- Sc-doped wurtzite GaN with Sc on 25% of cation sites, (0001) film, ε_xx = ε_yy = -3%, single SQS cell (Ga36Sc12N48): r2SCAN+rVV10 effective coordination number of Ga 4.0, mean bond length around Ga 1.931 Å, effective coordination number of Sc 4.0, mean bond length around Sc 2.049 Å, effective coordination number of N 3.9, mean bond length around N 1.954 Å